DFT results

cubic NiO₁₂Sb₃Sr₄ (Im3̄m, #229)
functional: r²SCAN+U
4d-projected local density of states at the Fermi level per eV per strontium atom: 0.003
3d-projected local density of states at the Fermi level per eV per nickel atom: 0.43
5s-projected local density of states at the Fermi level per eV per antimony atom: 0.25
5p-projected local density of states at the Fermi level per eV per antimony atom: 0.029
2p-projected local density of states at the Fermi level per eV per oxygen atom: 0.052

rhombohedral intermetallic Ca₂IrCu₃ (R3̄m, #166)
functional: DFT-r2SCAN
3d-projected local density of states at the Fermi level per eV per calcium atom: 0.21
5d-projected local density of states at the Fermi level per eV per iridium atom: 0.29
3d-projected local density of states at the Fermi level per eV per copper atom: 0.076